Simulation summary

According to r²SCAN+rVV10, an O atom (in C2CoNO3; bonded to C; one of 2 alike) of the adsorbed product of the step Co(CO)3(NO) → Co(CO)2(NO)* + CO on hydroxyl-covered monoclinic HfO$_{2}$($\bar{1}$11) with OH densities of 2.3 nm⁻² (terminal) and 2.3 nm⁻² (bridging) (surface concentration Γ = 0.76 nm⁻²) (remark: the product may have lower forms) has a bond length d(O-C) of 1.15 angstrom and a height above the topmost non-hydrogen atom of the adsorbate-free surface of 1.7 angstrom.
According to r²SCAN+rVV10, an O atom (in CO; bonded to C, and to 3 Ta of the surface) of reacted CO2 (split into CO (on Ta) and O (on Ta)) on bare Ta(110) (coverage 0.81 per nm²) (remark: other products may be lower) has a bond length d(O-C) of 1.35 angstrom, a shortest O–Ta bond length to the surface of 2.19 angstrom, a max. O-Ta bond length (adsorbate-substrate) of 2.30 angstrom and a height above the topmost non-hydrogen atom of the adsorbate-free surface of 1.4 angstrom.